DFT results

wurtzite GaP [P63mc]
functional: CAM-B3LYP
remark: doubtful: it includes the strain energy of another functional's geometry
energy relative to the zinc blende structure: 26.82 meV/atom

rock-salt magnesium selenide
functional: r²SCAN
energy relative to the zinc blende structure: 9.28 meV/atom

WZ aluminum arsenide
functional: vdW-DF3-opt1
energy relative to the zinc blende structure: 7.17 meV/atom

hexagonal ordered Si<sub>0.5</sub>Ge<sub>0.5</sub> [P-6m2, hexagonal]
functional: rSCAN
energy relative to the zinc blende structure: 8.27 meV/atom

tetragonal AlP (aluminum phosphide) [P4<sub>2</sub>/mnm, tetragonal]
functional: LDA
energy relative to the zinc blende structure: 75.16 meV/atom

SC16 gallium arsenide
functional: r²SCAN
energy relative to the zinc blende structure: 165.7 meV/atom

hexagonal BP (boron phosphide) [P-6m2, hexagonal]
functional: PET-OMat-S (machine-learned potential)
energy relative to the zinc blende structure: 1319 meV/atom

rhombohedral GaSb (gallium antimonide) [R-3m, rhombohedral]
functional: PET-OMat-S (machine-learned potential)
energy relative to the zinc blende structure: 66.70 meV/atom

wurtzite beryllium telluride
functional: rSCAN
energy relative to the zinc blende structure: 6.74 meV/atom

wurtzite beryllium selenide
functional: r²SCAN+D3(BJ)
energy relative to the zinc blende structure: 7.53 meV/atom